When rock-salt NbC is calculated with r²SCAN (remark: doubtful), the density of states within about 0.4 eV of the Fermi energy is 0.342 states/eV per atom.